| Compound | Symmetry | Theory | Remark | Formation energy [eV per atom] |
|---|---|---|---|---|
| uranium cobalt phosphide (UCoP2) | P4/nmm | r2SCAN meta-GGA | doubtful | -0.89 |
| tantalum chromium tungsten carbide (TaCrW2C3) | R3m | PET-OMat-S (machine-learned potential) | - | -0.12 |
| MgAu4Sb2 | P42/mnm | HSE06 hybrid DFT | doubtful: it includes the strain energy of another functional's geometry | -0.08 |
| intermetallic Ru7Cu | Fm-3m | RPA@r2SCAN | - | 0.26 |
| intermetallic BaMg5Au2 | Immm | GGA-PBEsol | - | -0.44 |
| NbW3S3Se5 | P3m1 | HSE06+D3(BJ) | doubtful: it includes the strain energy of another functional's geometry | -0.80 |
| aluminum bismuth telluride (AlBiTe) | Pnma | r2SCAN meta-GGA | doubtful: it includes the strain energy of another functional's geometry | -0.29 |
| Ba2ScVO6 | Fm-3m | PBE+U | - | -3.22 |
| NbPtAg3Pd | P1 | GGA-PBEsol | - | -0.10 |
| barium nickel oxide (BaNiO3) | Pm-3m | HSE06 hybrid DFT | doubtful | -1.43 |
| BaPbTaNbO6 | F-43m | SCAN+rVV10 | - | -2.74 |
| Hg2Zn5S4Se3 | R3m | r2SCAN meta-GGA | - | -0.67 |